Simulation summary

At the HSE06 on r²SCAN geometries level, an O atom (bonded to 2 Ga and 1 Zn; 3.20 Å from the defect) at an O vacancy with one H 2.5 Å away (charge -1; as H on metal; the missing O was bonded to 4 In; the metals nearest to the vacant site are In at 1.9 Å, In at 2.0 Å, In at 2.5 Å, In at 2.7 Å and Ga at 3.6 Å) in amorphous InGaZnO4 with a low mass density of 5.53 g cm⁻³ (remark: such values missed their lab check; a learned potential made the glass; metals trap two of the electrons, and in HSE06 such forms are almost never as stable as charge +1; includes a lasting rearrangement of the glass) shows a ¹⁷O quadrupole coupling constant (C_Q) of 4.93 MHz.

According to PBE0-D3(BJ)/SMD//B3LYP-D4 with 12 explicit outer waters, the aqueous half-reaction [Cu(C6H6NO6)(H2O)2]⁻ + e⁻ ⇌ [Cu(C6H6NO6)(H2O)]²⁻ + H2O (ligand, in any protonation state: nitrilotriacetate) (remark: the method's mean absolute error on like measurements is 0.19 V) has a standard-state reduction potential referenced to SHE of -0.33 V.